DFT results

MgAg (Pm-3m, No. 221), at the lattice parameters of YAg by DFT (r2SCAN) => density of states within about 0.2 eV of the Fermi energy 0.320 states/eV per atom, Fermi-surface average of v_F 13.24 10⁵ m/s, Hill-averaged shear modulus G_H 11.68 GPa, Young's modulus (Voigt–Reuss–Hill average) 26.50 GPa, elastic stiffness c11 18.85 GPa, elastic stiffness c12 8.68 GPa
CoIrAgCu (P3m1), on the lattice of RuIrAgCu by DFT-PBE => ρ_0λ averaged over transport directions 8.408 10⁻¹⁶ Ω m², product of resistivity and electron mean free path in the ab plane 7.016 10⁻¹⁶ Ω m², ρλ along the c-axis 13.94 10⁻¹⁶ Ω m²